DFT results

stannite Cu2ZnSiTe4 [I-42m], -2.4% biaxial strain in the (100) plane by r2SCAN → strain energy E_s 7.728 meV per atom, mean in-plane stress σ_∥ (positive = tensile) -1.987 GPa